DFT results

r²SCAN gives an O atom (neighbours Zn at 1.95 Å (which has 4 O), Zn at 1.99 Å (3 O), In at 2.11 Å (5 O), In at 2.34 Å (6 O); 2.7 Å from the defect) at an O vacancy holding two H (charge 0; as two H on metals; the missing O was bonded to 1 In and 3 Zn; nearest metals Zn at 1.9 Å, Zn at 2.0 Å, In at 2.1 Å, Zn at 2.7 Å and Zn at 2.9 Å) in amorphous In-Zn oxide (In:Zn = 1:2) (remark: such values missed their lab check; a learned potential made the glass) a ¹⁷O quadrupolar coupling constant C_Q of 1.64 MHz and an EFG tensor asymmetry of 0.07.
HSE06 on r2SCAN geometries predicts that an O atom (bonded to 2 In and 1 Ga; 2.64 Å from the defect) at interstitial H (charge -1; as a hydroxyl; nearest metals Zn at 2.6 Å, In at 2.7 Å, In at 3.0 Å, In at 3.1 Å and In at 3.1 Å) in amorphous 2:1:1 indium-gallium-zinc oxide (remark: such values missed their lab check; a learned potential made the glass; metals trap two of the electrons, and in HSE06 such forms are almost never as stable as charge +1; includes a lasting rearrangement of the glass) has a ¹⁷O quadrupolar coupling constant C_Q of 3.97 MHz.
HSE06 on r2SCAN geometries gives an O atom (bonded to 2 Ga and 2 Zn; to 1 In, 1 Ga and 2 Zn without the defect; 2.58 Å from the defect) at an O vacancy holding one H (charge +1; as H on metal; the missing O was bonded to 2 Ga and 1 Zn; nearest metals Ga at 1.7 Å, Zn at 2.1 Å, Ga at 2.8 Å, Zn at 2.9 Å and In at 3.4 Å) in amorphous 2:1:2 indium-gallium-zinc oxide (remark: such values missed their lab check; a learned potential made the glass; includes a lasting rearrangement of the glass) a ¹⁷O quadrupolar coupling constant C_Q of 3.61 MHz.
r2SCAN with semicore states predicts that an O atom (bonded to 3 Ga at 1.84 to 1.94 Å) in a-Ga-Zn-O (cation ratio Ga:Zn = 2:1) (pristine, quenched model 8) (remark: such values missed their lab check; a learned potential made the glass) has a ¹⁷O quadrupolar coupling constant C_Q of 5.24 MHz.
LAK on r2SCAN geometries gives an O atom (of a hydroxyl; neighbours Zn at 1.99 Å (which has 4 O), Ga at 2.04 Å (5 O), Zn at 2.17 Å (4 O); H at 0.983 Å; 0.98 Å from the defect) at an O vacancy holding two H (charge +2; as one H on metal and a hydroxyl; the missing O was bonded to 1 In, 1 Ga and 1 Zn; nearest metals Ga at 2.1 Å, Zn at 2.2 Å, In at 2.7 Å, Ga at 2.8 Å and Zn at 3.1 Å) in amorphous 1:4:1 indium-gallium-zinc oxide (remark: such values missed their lab check; a learned potential made the glass) a ¹⁷O quadrupolar coupling constant C_Q of -5.31 MHz and an EFG tensor asymmetry of 0.67.
r²SCAN predicts that an O atom (bonded to 3 In and 1 Zn; 3.31 Å from the defect) at an O vacancy (charge 0; the missing O was bonded to 3 In and 1 Zn; nearest metals In at 1.7 Å, Zn at 1.9 Å, In at 2.5 Å, In at 2.6 Å and In at 3.2 Å) in amorphous In-Ga-Zn oxide (In:Ga:Zn = 2:1:3) (remark: such values missed their lab check; a learned potential made the glass; includes a lasting rearrangement of the glass) has a ¹⁷O quadrupolar coupling constant C_Q of 1.48 MHz and an EFG tensor asymmetry of 0.72.
r2SCAN with semicore states gives an O atom (bonded to 3 In and 1 Ga at 2.01 to 2.27 Å) in a-In-Ga-O (cation ratio In:Ga = 1:5) (pristine, quenched model 8) (remark: such values missed their lab check; a learned potential made the glass) a ¹⁷O quadrupolar coupling constant C_Q of 2.82 MHz.
HSE06 on r2SCAN geometries gives an O atom (bonded to 2 In and 1 Ga; 3.64 Å from the defect) at an O vacancy with one H 3.2 Å away (charge -1; as H on metal; the missing O was bonded to 3 In and 1 Ga; the metals nearest to the vacant site are Ga at 1.7 Å, In at 1.8 Å, In at 2.5 Å, Ga at 3.6 Å and Ga at 3.7 Å) in a-In-Ga-O (cation ratio In:Ga = 1:1) (remark: such values missed their lab check; a learned potential made the glass; metals trap two of the electrons, and in HSE06 such forms are almost never as stable as charge +1) a ¹⁷O quadrupolar coupling constant C_Q of 5.40 MHz.
r2SCAN with semicore states predicts that an O atom (bonded to 1 In, 1 Ga and 2 Zn at 1.84 to 2.33 Å) in amorphous 1:1:2 indium-gallium-zinc oxide (pristine, quenched model 8) (remark: such values missed their lab check; a learned potential made the glass; the sign means little, as η is near 1) has a ¹⁷O quadrupolar coupling constant C_Q of -3.34 MHz.
LAK on r2SCAN geometries predicts that an O atom (bonded to 2 Ga and 1 Zn at 1.82 to 1.98 Å) in a-Ga-Zn-O (cation ratio Ga:Zn = 1:5) (pristine, quenched model 3) (remark: such values missed their lab check; a learned potential made the glass) has a ¹⁷O quadrupolar coupling constant C_Q of 4.24 MHz.
LAK on r2SCAN geometries gives an O atom (bonded to 3 In and 1 Zn; 2.93 Å from the defect) at an O vacancy (charge +2; the missing O was bonded to 4 In; nearest metals In at 2.3 Å, In at 2.5 Å, In at 2.6 Å, Zn at 3.2 Å and In at 3.4 Å) in amorphous 4:2:3 indium-gallium-zinc oxide (remark: such values missed their lab check; a learned potential made the glass) a ¹⁷O quadrupolar coupling constant C_Q of 2.82 MHz.
r²SCAN predicts that an O atom (bonded to 1 In, 1 Ga and 2 Zn; 2.69 Å from the defect) at an O vacancy holding one H (charge +1; as H on metal; the missing O was bonded to 2 In and 2 Zn; nearest metals Zn at 1.8 Å, In at 2.2 Å, In at 2.2 Å, Zn at 2.9 Å and Zn at 3.5 Å) in amorphous In-Ga-Zn oxide (In:Ga:Zn = 5:1:3) (remark: such values missed their lab check; a learned potential made the glass) has a ¹⁷O quadrupolar coupling constant C_Q of 1.84 MHz and an EFG tensor asymmetry of 0.85.